Calculated properties

- free-standing (110) thin film of cubic zinc blende GaN (space group F-43m), 10 cation layers thick, indexed on a 4.5 × 4.5 × 4.5 Å cell, 2×2 cell, with 6 H2O taken up on each face per 57 Å² cell: LDA on r2SCAN+rVV10 geometries (remark: not checked against measurements; some molecules are loosely bound and turn easily; sensitive to the arrangement of H) magnitude of the difference between its faces' vacuum levels 0.01 eV
- cubic AlN (110) slab model (rock salt, Fm-3m, 10 cation layers, no substrate), 2×2 cell, with 2 HF taken up on each face per 46 Å² cell: r2SCAN+rVV10 (remark: not checked against measurements; sensitive to the arrangement of H) magnitude of the difference between its faces' vacuum levels 0.00 eV, change in ionisation energy from the bare film (from the bulk band edge, mean of both faces) -0.25 eV